Ba7Y3O2 (Cmmm, No. 65) / DFT (r2SCAN) / density of states within about 0.4 eV of the Fermi level: 1.418 states/eV per atom
Ir12Co2Ni (I4/m) / DFT (PBEsol) / density of states within about 0.4 eV of the Fermi level: 1.129 states/eV per atom / spin polarisation near the Fermi level: -1.84 % / largest spin moment on one atom: 1.155 μB
Ti5CrMn6 (Immm, No. 71), under an applied pressure of 5 GPa / DFT (r2SCAN) / density of states within about 0.4 eV of the Fermi level: 0.908 states/eV per atom
Co3Pt4Cu5 (P3m1, No. 156) / r2SCAN+rVV10 / density of states within about 0.4 eV of the Fermi level: 0.650 states/eV per atom / spin polarisation near the Fermi level: -30.57 % / largest spin moment on one atom: 2.099 μB
NiV2S4 (C2/m, No. 12) / DFT-LDA / density of states within about 0.4 eV of the Fermi level: 0.676 states/eV per atom
TaNb2Ni2Al7 (Cm, No. 8) / AM05 / density of states within about 0.4 eV of the Fermi level: 0.615 states/eV per atom
Al8SiCN4S2 (Amm2, No. 38), uniaxially strained by -4.5% along [100] / DFT (r2SCAN) / density of states within about 0.4 eV of the Fermi level: 0.100 states/eV per atom / energy relative to the unstrained cell: 16.41 meV/atom / uniaxial stress, positive in tension: -7.689 GPa
TaNi7 (C2/m), spins ferromagnetic / DFT (PBEsol) / density of states within about 0.4 eV of the Fermi level: 1.427 states/eV per atom / largest spin moment on one atom: 0.007 μB
MnPd (P4/mmm, No. 123), uniaxially strained by -0.75% along [001] / optB86b-vdW / density of states within about 0.4 eV of the Fermi level: 0.518 states/eV per atom / largest spin moment on one atom: 3.658 μB / energy relative to the unstrained cell: 0.286 meV/atom / uniaxial stress, positive in tension: -0.802 GPa; vs measured: unstrained MnPd (CuAuI type, P4/mmm): ordered moment = 4.4 μB (for Mn, 298 K, neutron diffraction)
W3GaC2 (P6_3/mmc, No. 194), constrained to the Ta3GaC2 lattice / OFR2 / density of states within about 0.4 eV of the Fermi level: 0.645 states/eV per atom
SrCa2Cr3Ni3P6 (F222), at 6 GPa / mTASK / density of states within about 0.4 eV of the Fermi level: 0.469 states/eV per atom
ScCoBC (Pmm2) / r2SCAN+rVV10 / density of states within about 0.4 eV of the Fermi level: 0.513 states/eV per atom
Zr2SeS (C2/c, No. 15) / GFN1-xTB (tight binding) / density of states within about 0.4 eV of the Fermi level: 3.717 states/eV per atom
Y4CoNi3Ga8 (Cm, No. 8) / SG4 / density of states within about 0.4 eV of the Fermi level: 0.527 states/eV per atom
Ni3PdPt4Ga4 (Cm, No. 8) / DFT (PBEsol) / density of states within about 0.4 eV of the Fermi level: 0.580 states/eV per atom
Ti8Ir3Ag (P4/mmm, No. 123) / hybrid DFT (HSE06) / density of states within about 0.4 eV of the Fermi level: 0.343 states/eV per atom